r²SCAN gives ScGe2SbSeS4 in Cm a formation energy of -0.73 eV/atom.
LDA predicts that MoNb2N3 in P63/mmc has a formation energy of -1.22 eV/atom.
r²SCAN predicts that AgYS2 in P2/m has a formation energy of -1.58 eV/atom.
r2SCAN+SOC predicts that Ba4H4At3Br in I4mm has a formation energy of -1.35 eV/atom.
optB88-vdW gives RuPtNiSi3 in R3m (remark: doubtful: it includes the strain energy of another functional's geometry) a formation energy of -0.22 eV/atom.
GGA-PBEsol gives Ni2Dy2Te in P-6m2 a formation energy of -0.77 eV/atom.
HSE06+D3(BJ) gives W2Se3Te in P-6m2 a formation energy of -0.49 eV/atom.
MS-B86bl gives Bi2SnIn2 in C2/m a formation energy of 0.04 eV/atom.
HSE06 gives ScTaO4 in C2/c (remark: doubtful: it includes the strain energy of another functional's geometry) a formation energy of -3.28 eV/atom.
PBEsol+D3 predicts that In3Sn2 in P-3m1 (remark: doubtful: it includes the strain energy of another functional's geometry) has a formation energy of 0.04 eV/atom.
r²SCAN gives MgHgSiGeAs4 in I-4 a formation energy of -0.21 eV/atom.
LDA predicts that Ru2VTa in P4/mmm has a formation energy of -0.19 eV/atom.
r²SCAN gives CuZrHf2 in P4/mmm a formation energy of -0.07 eV/atom.
r2SCAN+D3(BJ) predicts that Sc5Rh in C2/m has a formation energy of -0.35 eV/atom.
r²SCAN gives RuYLa2Ba in P4/mmm a formation energy of -0.14 eV/atom.
GGA-PBEsol predicts that GaTi2B3 in Imm2 has a formation energy of -0.61 eV/atom.
GGA-PBEsol predicts that AlKTe2 in C2 has a formation energy of -0.71 eV/atom.
r²SCAN gives PdNiHfMg in Cmm2 a formation energy of -0.49 eV/atom.
PET-MAD-S 1.6 (machine-learned potential) predicts that GaZnTiLi in Pmmm has a formation energy of -0.34 eV/atom.
HSE06 gives NiRu2W in P4/mmm a formation energy of -0.03 eV/atom.
RPA@PBEsol predicts that SnRuCo2 in Fm-3m (remark: doubtful: it includes the strain energy of another functional's geometry) has a formation energy of 0.12 eV/atom.
HSE06 gives A15 NiV3 a formation energy of -0.13 eV/atom.
LDA gives Al2Te2BrI in Cm a formation energy of -0.82 eV/atom.
r²SCAN predicts that Pd2CoSi6 in P-3m1 has a formation energy of -0.25 eV/atom.